| Formula | Symmetry | Theory | Remark | Result |
|---|---|---|---|---|
| chalcopyrite AgGaSe2 | - | the Wannier-Mott model (on r2SCAN's masses and permittivity) | by the Wannier-Mott model | calculated binding energy of the exciton that the optical gap counts 0.02 eV |
| Y3In5O12 | Ia-3d | r2SCAN | without LO-TO splitting | highest zone-center phonon frequency 686 cm-1 |